Calculated properties

According to r2SCAN on r2SCAN+rVV10 geometries, one Kr atom in phosphosilicate glass with one P to eight Si (modelled as Si32P4O74) (at one cell's bottleneck, in a ring of 7 Si, 2 P and 9 O atoms, centred 1.93 Å from the nearest atom of the undisturbed glass, closest contact Kr to O 2.66 Å) (remark: not checked against measurements; the glass is a bond-switching model) has an energy barrier for permeation from the gas phase to the highest saddle point on the most favourable path through the glass of 2.20 eV and a migration barrier from the lowest-energy site to the highest saddle point on the most favorable path through the glass of 2.19 eV.